RS-DDH+SOC gives CaTlO6Br (P312) (fixed CaTlO6I cell) a calculated band gap of 2.82 eV.
PBEsol+D3(BJ) gives CsPbInCl6 (P312) (uniaxially strained by -0.8% along [11-20]) a calculated band gap of 3.38 eV.
r2SCAN+rVV10 predicts that Sr2CAs2ClBr (Cm) has a calculated band gap of 1.45 eV.
HISS+SOC predicts that BaSrH3I (C2/m) (fixed BaSrH3Br cell) has a calculated band gap of 3.38 eV.
PBEsol predicts that BaPtGe3 (I4mm) has a calculated band gap of 0.00 eV.
r2SCAN0 gives CuAgZnSiS4 (I-4) a calculated band gap of 3.42 eV.
HSE06 predicts that Hf6W3Pd2Au (Cmmm) has a calculated band gap of 0.00 eV.
optB88-vdW gives ScPtC2 (P4/nmm) a calculated band gap of 0.00 eV.
In the lab, NbTe2 (phase not stated) at ambient pressure shows a band gap of 0 eV (metallic, no gap). BEEF-vdW gives 1T-NbTe2 (P-3m1) (P = 0.5 GPa) a calculated band gap of 0.00 eV.
HSE06 predicts that LaPtIrGe2 (I-4m2) has a calculated band gap of 0.00 eV.
HSEsol predicts that LuWO4 (P2/c) (at 5 GPa) (remark: doubtful: the run may have ended in a false, metastable or unconverged electronic or spin state) has a calculated band gap of 0.00 eV.
LC-ωPBE gives K2NaLiZn2Se4 (C222) a calculated band gap of 7.24 eV.
r²SCAN gives In3N2P (P3m1) (uniaxially strained by +2% along [11-20]) a calculated band gap of 0.00 eV.
HISS gives Cu2In (Cmcm) a calculated band gap of 0.00 eV.
Experimentally, YSi (Cmcm) has a band gap of 0 eV (metallic, no gap). HSEsol predicts that YSi (P21/m) has a calculated band gap of 0.00 eV.
WC predicts that Sn3AsO4F3 (R3) (fixed Sn3PO4F3 cell) has a calculated band gap of 2.69 eV.